Simulation summary

When a free-standing TiO2(101) thin film (rutile, P42/mnm, 6 cation layers) (2×1 cell, with 1 × (O replaced by 2 F) on each face per 50 Å² cell) is calculated with LDA on r2SCAN+rVV10 geometries (remark: not checked against measurements), the surface formation energy (mean of both faces, relative to the crystal and free HF and H2O at 0 K) is 0.68 J/m2, the total-energy change per oxygen atom of the bare film replaced by 2 F, with uptake of HF and release of H2O (exothermic if negative) is -2.140 eV and the magnitude of the vacuum-level step across the film is 0.01 eV.
When an Al atom (bonded to 3 C, and to O of the surface) of intact adsorbed AlMe3 on amorphous Al2O3 with 7.2 OH per nm² (coverage 0.90 per nm²) is calculated with r2SCAN ΔSCF on r2SCAN+rVV10 geometries (remark: its lab check passed, but had no case like this; one small patch, and a learned potential made the glass; the surface is metastable, as it has a lower form; at best metastable, as a reacted form is lower; a bond of the surface opens), the Al 2p3/2 binding energy shift relative to the substrate peak is -2.20 eV, the initial-state component of the Al 2p3/2 binding energy shift with respect to the substrate line is -2.25 eV and the final-state (screening) contribution to the Al 2p3/2 binding energy shift from the substrate line is 0.05 eV.
When the band of the antisymmetric C-H stretch of CH3 bonded to N (the lower in wavenumber of 2 such; one mode per cell) at the reacting site after the step N-H* + SiMe2(NMe2)2 → N-SiMe(NMe2)2* + CH4 on β-Si3N4(0001) functionalized with NH2 at 6.0/nm² and NH at 6.0/nm² (cell covering 1.5 square nanometres) is calculated with rev-vdW-DF2 (remark: such values missed their lab check in r2SCAN+rVV10; the product may have lower forms), the harmonic vibrational wavenumber ν̃ is 2901 cm-1.
We ran ωB97M-V//ωB97X-D3(BJ) on dissociative electron ionisation of an isolated InH2Br molecule into InH2⁺, atomic bromine and 2 outgoing electrons (remark: not checked against measurements) and found that its 0 K thermochemical limit for the reaction is 10.28 eV.
When the electron-induced dipolar dissociation of gaseous HSO2 into O⁻ and S(O)H⁺ is calculated with ωB97M-V//ωB97X-D3(BJ) (remark: not checked against measurements), the 0 K thermochemical limit for the reaction is 12.24 eV.
When the reaction Rh(C2H4)2(Cp)* + H* → Rh(C2H4)2* + CpH* on Rh(111) is calculated with rev-vdW-DF2 (remark: this method puts whole depositions too far uphill), the energy of reaction with all species adsorbed separately is -1.26 eV.
When a Ga atom (bonded to 4 O; 3.97 Å from the defect) at interstitial H (charge +1; as a hydroxyl; nearest metals Ga at 2.4 Å, Zn at 2.5 Å, Ga at 3.1 Å, In at 3.2 Å and Zn at 3.7 Å) in amorphous mixed oxide of indium, gallium and zinc in the atomic proportions 3:2:1 is calculated with HSE06 on r2SCAN geometries (remark: such values missed their lab check; a learned potential made the glass), the nuclear quadrupole coupling constant C_Q of ⁷¹Ga is -13.3 MHz.
We ran r2SCAN + transition-state theory with r2SCAN vibrations on the Os vacancy on Os/Si-terminated CsCl-type OsSi(110) (ideal cut) (remark: this method missed its lab check on pure metals' adatoms; uses lower magnetic states in which it wasn't relaxed; this ideal face wouldn't be stable in equilibrium) and found that its log10[D_d (cm²/s)] across [001] at T = 300 °C is -30.5.